Compound; Method; Remark; Result
CH3CCHC(CH3)O* dissociation to CH3CCHC(CH2)O* + H* at the (110) surface of molybdenum; harmonic transition-state theory on RPBE//rev-vdW-DF2; -; "decadic logarithm of the forward rate coefficient in s⁻¹ at 200 °C 6.3; decadic logarithm of the forward rate coefficient in s⁻¹ at 300 °C 7.4; decadic logarithm of the forward rate coefficient in s⁻¹ at 400 °C 8.1; log10 of the reverse reaction rate per site in s⁻¹ at unit coverages and 300 °C 3.7"
cyclo[CH(CH2CH3)CH2CH2CH2CH2]_ads → cyclo[C(CH2CH3)CH2CH2CH2CH2]_ads + H_ads at the ruthenium (10-11) surface; harmonic transition-state theory on r2SCAN+rVV10//rev-vdW-DF2; the same calculation in rev-vdW-DF2 missed its lab check on barriers; "decadic logarithm of the forward rate coefficient in s⁻¹ at 200 °C 8.4; decadic logarithm of the forward rate coefficient in s⁻¹ at 300 °C 9.0; decadic logarithm of the forward rate coefficient in s⁻¹ at 400 °C 9.4; log10 of the reverse reaction rate per site in s⁻¹ at unit coverages and 300 °C 6.0; log10 of the fraction of gas-phase collisions with the surface that lead to reaction at 300 °C 0.0"
cyclo[CH(CH3)CH2CH2CH2CH2]_ads → cyclo[C(CH3)CH2CH2CH2CH2]_ads + H_ads at the rhodium (111) surface; harmonic transition-state theory on rev-vdW-DF2; this method missed its lab check on barriers; "decadic logarithm of the forward rate coefficient in s⁻¹ at 200 °C 5.2; decadic logarithm of the forward rate coefficient in s⁻¹ at 300 °C 6.5; decadic logarithm of the forward rate coefficient in s⁻¹ at 400 °C 7.3; log10 of the reverse reaction rate per site in s⁻¹ at unit coverages and 300 °C 7.1; log10 of the fraction of gas-phase collisions with the surface that lead to reaction at 300 °C -3.3"
CHCHCHC* dissociation to CCHCHC* + H* at the (111) surface of iridium; harmonic transition-state theory on rev-vdW-DF2; this method missed its lab check on barriers; "decadic logarithm of the forward rate coefficient in s⁻¹ at 200 °C 11.0; decadic logarithm of the forward rate coefficient in s⁻¹ at 300 °C 11.4; decadic logarithm of the forward rate coefficient in s⁻¹ at 400 °C 11.7; log10 of the reverse reaction rate per site in s⁻¹ at unit coverages and 300 °C 7.8"
CHCHCHCHCC* dissociation to CCHCHCHCC* + H* at the (111) surface of copper; harmonic transition-state theory on optB88-vdW//rev-vdW-DF2; the same calculation in rev-vdW-DF2 missed its lab check on barriers; "decadic logarithm of the forward rate coefficient in s⁻¹ at 200 °C 4.9; decadic logarithm of the forward rate coefficient in s⁻¹ at 300 °C 6.3; decadic logarithm of the forward rate coefficient in s⁻¹ at 400 °C 7.3; log10 of the reverse reaction rate per site in s⁻¹ at unit coverages and 300 °C 7.1"